β-Ca2SiO4 in P21/c by derived from diffusion Monte Carlo on cohesion (with LDA's fixed nodes) and from the RPA on formation and cohesion (on r2SCAN's orbitals) -> cohesive-energy deficit in the random-phase approximation (RPA) 0.28 eV atom⁻¹
SmVSb3 in Pbcm by r2SCAN meta-GGA -> volumetric mass density 7.56 g/cm³, energy above the convex hull of competing phases 14 meV atom⁻¹, density of states at the Fermi level 0.37 per eV per atom
Na2Pb3S4 in C2/m by r2SCAN+rVV10 -> volume 27.0 Å³/atom
Ca4HgO5 in C2/m by r2SCAN meta-GGA -> volumetric mass density 5.28 g/cm³, energy above the convex hull of competing phases 56 meV atom⁻¹, atomisation energy per atom 4.94 eV atom⁻¹
Mn3SnC in Pm-3m by r2SCAN meta-GGA -> K0 95 GPa
Pr2SnSi2S8 in Cc by r2SCAN meta-GGA -> K0 34 GPa
Sr4Zn3Si in Pmm2 by r2SCAN meta-GGA -> energy released on N2 uptake 4.24 eV per molecule, gravimetric N2 uptake in the first step 4.9 %
MnCrF5 in C2/c by r2SCAN+U -> heat of formation -2.99 eV atom⁻¹
V-phase Ti4Ni4Si7 by r2SCAN meta-GGA -> volume 12.8 Å³/atom
Ge3As2P in C2/m by r2SCAN+rVV10 -> heat of formation -0.04 eV atom⁻¹
CaCdZn2Te4 in I-42m by HSE06 with spin-orbit coupling -> calculated electronic band gap 1.86 eV
MgMn2 in P63/mmc, double counting: fixed, bands: pbesol, kelvin: 600 by PBEsol+DMFT at 600 K with a fixed double counting, paramagnetic -> DMFT-calculated electronic gap of the paramagnet 0.0 eV, largest long-lived local moment of the paramagnet along a single axis from dynamical mean-field theory 3.22 Bohr magnetons, largest equal-time local moment ⟨m_z²⟩^(1/2) from dynamical mean-field theory (DMFT) 3.44 Bohr magnetons
CuPt-ordered GaAlAs2 in R3m by r2SCAN+rVV10 -> magnetization M 0.00 μ_B/atom
Rb2Ti4O9 in C2/m by r2SCAN+U -> G-modulus 37 GPa, tensile modulus 95 GPa
Ni2V4O9 in Cc by r2SCAN+U (remark: the magnetic order is undecided) -> highest magnetic moment on any atom 1.65 Bohr magnetons, net magnetization 0.16 T, energy change from FM to the most stable non-FM ordering -22 meV per magnetic atom
Ti2VO4 in Fdd2 by HSE06 hybrid DFT -> heat of formation -2.89 eV atom⁻¹
Ag2In2Te3S in C2 by r2SCAN meta-GGA -> calculated electronic band gap 0.59 eV
CoSbAs in P21/c by r2SCAN meta-GGA -> heat of formation -0.21 eV atom⁻¹
cubic PbZrO3 in Pm-3m by HSE06 hybrid DFT -> calculated lowest direct bandgap 3.48 eV, volumetric mass density 8.06 g/cm³, energy above the convex hull of competing phases 100 meV atom⁻¹; vs observed: density = 7.9826 g/cm³ (cubic perovskite, 520 K, X-ray density from lattice constant)
Na2NiH5 in P4/nmm by r2SCAN meta-GGA -> heat of formation -0.17 eV atom⁻¹
Cr2AlC MAX phase by DFT (PBEsol) -> magnetization M 0.00 μ_B/atom
fluorite-type SrCl2 (110) in Fm-3m by r2SCAN meta-GGA -> surface formation energy 0.30 J/m2
Mg3Al2Se6 in R3 by r2SCAN+rVV10 -> magnetization M 0.00 μ_B/atom
Fe5SiO8 in R3m, transition: Curie by HSE06 fit to orders -> mean-field TC from exchange constants fitted to HSE06 energies of magnetic configurations 809 K, Weiss temperature θ from exchange constants fitted to HSE06 spin-configuration energies -383 K, HSE06 spin-wave bandwidth from exchange constants fitted to magnetic orderings 128 meV, spin-wave stiffness D from HSE06 energy mapping 245 meV Å²
KAg9Zn2 (110) in I41/amd by r2SCAN meta-GGA -> surface formation energy 0.76 J/m2
BaCaTe4 (212) in P4/nbm by r2SCAN+rVV10 -> surface formation energy 0.54 J/m2
Ti3AlN in Pm-3m by r2SCAN meta-GGA -> heat of formation -1.03 eV atom⁻¹
tetragonal WSi2 by the RPA on the bulk modulus (on r2SCAN's orbitals) -> RPA bulk modulus 229 GPa; vs observed: bulk modulus = 222 GPa
Ba2FeUO6 in Fm-3m by r2SCAN meta-GGA -> magnetization M 0.60 μ_B/atom
ZnAl2O4 spinel (100) in Fd-3m by r2SCAN meta-GGA -> ionization potential (IP) 6.10 eV
Ni3Cu in Pm-3m by r2SCAN meta-GGA -> K0 206 GPa
Ti4VGe3 in I4/mcm by r2SCAN meta-GGA -> K0 145 GPa